Simulation summary

LiNaNb2O6 (R3), Cl_O center (site 1 of 2), 1 in 24 by RPBE -> net spin moment of the cell 1 μB, largest spin moment on one atom 0.386 μB
HfSeTe (P3m1), two-dimensional (2D) nanosheet, 2 layers by PBE+D3(BJ) (remark: doubtful) -> work function 4.83 eV
Al2As3Ga3P2 (Imm2) by GGA-PBE -> lattice constant a 3.994 Å, lattice constant b 19.95 Å, lattice constant c 5.642 Å, density 4.061 g/cm³, mean distance to the nearest neighbour 2.416 Å, shortest distance between two atoms 2.384 Å
GeO2 (C2221) by GGA-PBE -> computed band gap 3.35 eV; vs measured: GeO2 (rutile, P42/mnm): band gap = 4.68 eV
Ti3Co3Ge2Si (P-6) by GGA-PBEsol -> density of states within about 0.4 eV of the Fermi level 0.744 states/eV per atom
CoNiPdPt (P4mm), (110) surface, 3.8 Å film by GGA-PBEsol -> mean distance to the nearest neighbour 2.468 Å, distance between the film's outermost nuclei 1.937 Å, shortest distance between two atoms 2.395 Å
Cu2Na2O6Te (C2/m) by r²SCAN -> largest spin moment on one atom 0.650 μB
CSi3, (11-20)-cut slab, about 8 Å thick by GGA-PBEsol -> lattice constant a 5.727 Å, lattice constant b 6.290 Å, mean distance to the nearest neighbour 1.995 Å, height between the outermost atoms 7.999 Å